First-principles data

At the PBEsol level, BaNCSCl in P21/m, monoclinic (-1.5% uniaxial strain along [010]) shows a computed band gap of 3.76 eV.

According to HSE06, an atomically thin sheet of MoTe2 (+4% biaxial strain in its plane) has a computed band gap of 1.42 eV.